Calculated properties

Within r2SCAN-D4//ωB97X-D3(BJ), gaseous IrO2F (name: fluorodioxoiridium) (remark: not checked against measurements; the double hybrid and the other functionals disagree) is found to have a vertical ionization energy of 10.69 eV.
The step running along the [1-10] direction on the (110) facet of cubic RuAl (ruthenium aluminide) [Pm-3m, no. 221] (unreconstructed, one layer high, from the vicinal (3 3 -1) surface with terraces 8.9 Å wide, lowest-energy edge termination in PBEsol at midway chemical potentials, whose least coordinated atom is Al with 7 neighbours, with 0.5 more Al atoms per period than the crystal and its terraces would have, for the Ru atom with 11 neighbours within 3.09 Å) was studied in DFT-PBEsol, where its outward displacement from the bulk site (normal to the vicinal surface) equals 0.05 Å, its mean change in its bond lengths from the bulk equals 0.3 % and its centre of its occupied d states (relative to the Fermi level) equals -1.94 eV.
Within HSE06 + Boltzmann transport with a constant mean free path, tetragonal Nb4KO6 [P4/mmm, no. 123] (r2SCAN structure) (remark: not checked against measurements) is found to have a transverse orbital magnetoresistance Δρ/ρ (averaged over three axes, with field times mean free path at 100 T nm) of 0.32 %, a transverse orbital magnetoresistance Δρ/ρ (averaged over three axes, with field times mean free path at 1000 T nm) of 14 %, a longitudinal orbital magnetoresistance Δρ/ρ (averaged over three axes, with field times mean free path at 100 T nm) of 0.079 % and a longitudinal orbital magnetoresistance Δρ/ρ (averaged over three axes, with field times mean free path at 1000 T nm) of 3.2 %.
The reaction Mn* + 2 Cl* + 2 PMe3(g) → Mn vacancy + MnCl2(PMe3)2(g) at a top Mn atom (originally bonded to 5 Cl) on MnCl2(10-14) slab (1.58 nm² cell) was studied in rev-vdW-DF2//r2SCAN+rVV10 (remark: not checked against measurements), where its overall reaction energy per atom removed equals 0.25 eV.
Within rev-vdW-DF2//r2SCAN+rVV10, SiMe3(NEt2) adsorbed on hydroxylated anatase TiO2(001), with 4.7 terminal OH per nm² (coverage 0.78 per nm², intact) (remark: not checked against measurements; the real surface's reconstruction is left out; at best metastable, as a reacted form is lower in r2SCAN+rVV10) is found to have an adsorption energy (negative if bound) of -0.56 eV.
Within rev-vdW-DF2, a 3-layer MoSe2 slab with the stacking sequence AbA-CaC-AbA (sites lettered from the bottom, anions in capitals, in an applied vertical field D/ε0, positive upward, atoms held fixed, steps are vacuum above minus below, without the applied field's own drop) (remark: not checked against measurements) is found to have an electrostatic potential step at 2 V/nm of 3419.9 mV.
Within optB88-vdW//rev-vdW-DF2, the AlH(CH3)2 + IrF6 → AlH(CH3)2F + IrF5 reaction with all species adsorbed on Al/Ir-terminated IrAl(110) (remark: this method puts whole depositions too far uphill; a bond is so stretched that an adsorbate may be little more than its pieces; the surface itself rearranges) is found to have a reaction energy (each species adsorbed separately) of -2.92 eV.
Within DFT-r2SCAN, orthorhombic Al4Sr10Si6O [Immm, no. 71] (r2SCAN structure, axes a < b < c) is found to have a mean Fermi velocity of 3.80 ×10⁵ m/s.